Calculated properties

We ran ωB97M-V/SMD//B3LYP-D4 on TS1, in water, for the OH⁻ anion, accompanied by N(CH3)4⁺, cleaving the Si-N bond of Si(CH3)(OH)2-NHSiH3 (SiCN cluster model) (3 further explicit waters, etchant at 1 mol/L, its parts already together, associative path; at this point: Si-O forms and H transfer) and found that its Wiberg bond index of the Si–N bond to the leaving group is 0.75, its central Si atomic charge (IAO) is 1.74 e, its charge of the departing N atom in the intrinsic atomic orbital basis is -1.19 e and its Wiberg bond order of the Si–O bond being formed is 0.19. When the intermediate in the aqueous cleavage of the Si-N bond of Si(OH)3-NHSiH3 (a cluster model of silicon nitride) by acid hydrolysis with H3O⁺ (6 further explicit waters, etchant at 1 mol/L, associative path; at this point: adduct) is calculated with ωB97M-V/SMD//B3LYP-D4, the Wiberg bond index of the Si–N bond to the leaving group is 0.43, the central Si atomic charge (IAO) is 1.86 e and the charge of the departing N atom in the intrinsic atomic orbital basis is -0.94 e.